First-principles data

According to PBE, Pd2Pt2GeSi3 in Pm (on the lattice of Ni2Pt2GeSi3) has a density of states N(E) averaged over approximately EF ± 0.2 eV of 0.223 states/eV per atom.
According to rev-vdW-DF2, NiMo intermetallic in P-6m2 has a density of states N(E) averaged over approximately EF ± 0.2 eV of 0.984 states/eV per atom and a mean magnitude of the group velocity on the Fermi surface of 4.387 10⁵ m/s.
According to WC, NaBaSnBiO6 in F-43m (remark: doubtful) has a density of states N(E) averaged over approximately EF ± 0.2 eV of 0.213 states/eV per atom.
According to LDA, ordered Cd0.75Zn0.25O in P-6m2 (remark: doubtful) has a density of states N(E) averaged over approximately EF ± 0.2 eV of 0.031 states/eV per atom.
According to r2SCAN, ordered Sn0.5Ge0.5 in P6_3mc (remark: doubtful) has a density of states N(E) averaged over approximately EF ± 0.2 eV of 0.015 states/eV per atom.
At the vdW-DF-cx level, β-Nb2N in P-31m (-1.2% biaxial strain in the (0001) plane) shows a density of states N(E) averaged over approximately EF ± 0.2 eV of 0.375 states/eV per atom.
According to PBEsol, YAu2Si2 in I4/mmm has a density of states N(E) averaged over approximately EF ± 0.2 eV of 0.241 states/eV per atom.
According to PBEsol, LaCoAl2 in Cmmm has a density of states N(E) averaged over approximately EF ± 0.2 eV of 0.968 states/eV per atom.
At the LDA level, BaSnN3 in Pm-3m (at 1.5 GPa) shows a density of states N(E) averaged over approximately EF ± 0.2 eV of 1.038 states/eV per atom.
At the PBE level, NiAs-type MoN in P6_3/mmc (under uniaxial strain of +2.25% in the [0001] direction, other dimensions fixed) shows a density of states N(E) averaged over approximately EF ± 0.2 eV of 0.521 states/eV per atom, a mean magnitude of the group velocity on the Fermi surface of 6.580 10⁵ m/s and an axial stress under uniaxial loading (tensile positive) of 16.44 GPa.
According to LDA, RuNiCu intermetallic in P3m1 (lattice parameters set to CoNiCu values) has a density of states N(E) averaged over approximately EF ± 0.2 eV of 0.993 states/eV per atom.
At the LDA level, WNbS3Se in P3m1 shows a density of states N(E) averaged over approximately EF ± 0.2 eV of 0.463 states/eV per atom.